| Formula | Space group | Theory | Shear modulus of elasticity [GPa] | Modulus of elasticity in tension [GPa] |
|---|---|---|---|---|
| monoclinic Sc₆AsSe₅ | C2/m | r2SCAN meta-GGA | 48 | 121 |
| HgZnBr4 | R-3m | r2SCAN+rVV10 | 9 | 23 |